[r²SCAN-D4/SMD//B3LYP-D4 with no outer waters and a literature proton hydration energy] the aqueous equilibrium [Ru(C2H3N3)(H2O)5]³⁺ ⇌ [Ru(C2H3N3)(OH)(H2O)4]²⁺ + H⁺, ligand, in any protonation state: 1,2,4-triazole (remark: the same calculation in ωB97M-V/SMD missed its lab check; the method's mean absolute error on like measurements is 4.0 log units): −log₁₀ K_a (T = 25 °C) = -7.1
[r²SCAN-D4/SMD//B3LYP-D4 with 12 explicit outer waters] acid dissociation [Ni(C₃H₂O₄)(H₂O)₄] ⇌ [Ni(C₃H₂O₄)(OH)(H₂O)₃]⁻ + H⁺ in water, ligand, in any protonation state: malonate (remark: the same calculation in ωB97M-V/SMD missed its lab check; the method's mean absolute error on like measurements is 2.6 log units): −log₁₀ K_a (T = 25 °C) = 7.3
[r²SCAN-D4/SMD//B3LYP-D4 with 12 explicit outer waters] reaction [Co(C₂H₇O₇P₂)(H₂O)₄]⁺(aq) ⇌ [Co(C₂H₆O₇P₂)(H₂O)₄](aq) + H⁺(aq), ligand, in any protonation state: 1-hydroxyethane-1,1-diphosphonate (remark: the same calculation in ωB97M-V/SMD missed its lab check; the method's mean absolute error on like measurements is 2.6 log units): −log₁₀ K_a (T = 25 °C) = -1.8
[DLPNO-CCSD(T)/CBS//B3LYP-D4 plus ωB97M-V/SMD solvation with no outer waters and a literature proton hydration energy] acid dissociation [SeO₂(OH)₂] ⇌ [SeO₃(OH)]⁻ + H⁺ in water (remark: the same calculation in ωB97M-V/SMD missed its lab check; the method's mean absolute error on like measurements is 4.4 log units): −log₁₀ K_a (T = 25 °C) = -5.1
[ωB97M-V/SMD//B3LYP-D4 with 12 explicit outer waters plus a DLPNO-CCSD(T) correction found without them] acid dissociation [TaO(C₂H₄NO₂)(OH)₂(H₂O)] ⇌ [TaO(C₂H₄NO₂)(OH)₃]⁻ + H⁺ in water, ligand, in any protonation state: glycinate (remark: the same calculation in ωB97M-V/SMD missed its lab check; the method's mean absolute error on like measurements is 1.9 log units): −log₁₀ K_a (T = 25 °C) = 8.1
[ωB97M-V/SMD//B3LYP-D4 with no outer waters and a literature proton hydration energy] dissociation of [ZnCl₃(H₂O)]⁻ into [ZnCl₃(OH)]²⁻ and H⁺ in water (remark: this method missed its lab check; the method's mean absolute error on like measurements is 4.1 log units): −log₁₀ K_a (T = 25 °C) = 11.0, Δ_rG° at 25 °C = 62.7 kJ/mol
[ωB97M-V/SMD//B3LYP-D4 with 12 explicit outer waters] dissociation of [Ge(C₂O₄)(OH)₃(H₂O)]⁻ into [Ge(C₂O₄)(OH)₄]²⁻ and H⁺ in water, ligand, in any protonation state: oxalate (remark: this method missed its lab check; the method's mean absolute error on like measurements is 1.6 log units): −log₁₀ K_a (T = 25 °C) = 5.7, Δ_rG° at 25 °C = 32.4 kJ/mol
[ωB97M-V/SMD//B3LYP-D4 with no outer waters and a literature proton hydration energy] aqueous equilibrium [CdCl3(H2O)3]⁻ ⇌ [CdCl3(OH)]²⁻ + 2 H2O + H⁺ (remark: this method missed its lab check; the method's mean absolute error on like measurements is 4.1 log units): −log₁₀ K_a (T = 25 °C) = 9.0, Δ_rG° at 25 °C = 51.1 kJ/mol
[ωB97M-V/C-PCM//B3LYP-D4 with no outer waters and a literature proton hydration energy] reaction [AlF₂(H₂O)₄]⁺(aq) ⇌ [AlF₂(OH)(H₂O)₃](aq) + H⁺(aq) (remark: the same calculation in ωB97M-V/SMD missed its lab check): −log₁₀ K_a (T = 25 °C) = 2.8
[ωB97M-V/SMD//B3LYP-D4 with 12 explicit outer waters] acid dissociation [Sb(OH)(H₂O)₄]²⁺ ⇌ [Sb(OH)₂(H₂O)₂]⁺ + H₂O + H⁺ in water (remark: this method missed its lab check; the method's mean absolute error on like measurements is 1.6 log units): −log₁₀ K_a (T = 25 °C) = -3.5, Δ_rG° at 25 °C = -20.2 kJ/mol
[ωB97M-V/C-PCM//B3LYP-D4 with no outer waters and a literature proton hydration energy] acid dissociation [Ba(NH₃)(H₂O)₈]²⁺ ⇌ [Ba(NH₃)(OH)(H₂O)₆]⁺ + H₂O + H⁺ in water (remark: the same calculation in ωB97M-V/SMD missed its lab check): −log₁₀ K_a (T = 25 °C) = 13.9
[ωB97M-V/SMD//B3LYP-D4 with 12 explicit outer waters] the aqueous equilibrium C3H12N2²⁺ ⇌ C3H11N2⁺ + H⁺, ligand, in any protonation state: 1,3-diaminopropane (remark: the method's mean absolute error on like measurements is 1.1 log units; a structure keeps a stray imaginary mode): −log₁₀ K_a (T = 25 °C) = 10.3, Δ_rG° at 25 °C = 58.8 kJ/mol
[LC-ωPBE-D3(BJ)/SMD//B3LYP-D4 with no outer waters and a literature proton hydration energy] acid dissociation [MoOF₃(OH)(H₂O)] ⇌ [MoO₂F₃(H₂O)]⁻ + H⁺ in water (remark: the same calculation in ωB97M-V/SMD missed its lab check; the method's mean absolute error on like measurements is 4.1 log units): −log₁₀ K_a (T = 25 °C) = -6.2
[PBE0-D3(BJ)/SMD//B3LYP-D4 with no outer waters and a literature proton hydration energy] reaction [Sr(OH)(H₂O)₇]⁺(aq) ⇌ [Sr(OH)₂(H₂O)₆](aq) + H⁺(aq) (remark: the same calculation in ωB97M-V/SMD missed its lab check; the method's mean absolute error on like measurements is 4.1 log units): −log₁₀ K_a (T = 25 °C) = 18.2
[PBE0-D3(BJ)/SMD//B3LYP-D4 with no outer waters and a literature proton hydration energy] loss of H⁺ and H₂O from the neutral complex [CdCl₂(H₂O)₄] to form [CdCl₂(OH)(H₂O)₂]⁻ in water (remark: the same calculation in ωB97M-V/SMD missed its lab check; the method's mean absolute error on like measurements is 4.1 log units): −log₁₀ K_a (T = 25 °C) = 11.7
[ωB97M-V/C-PCM//B3LYP-D4 with no outer waters and a literature proton hydration energy] the aqueous equilibrium [Ir(NH3)(H2O)5]³⁺ ⇌ [Ir(NH3)(OH)(H2O)4]²⁺ + H⁺ (remark: the same calculation in ωB97M-V/SMD missed its lab check): −log₁₀ K_a (T = 25 °C) = -9.5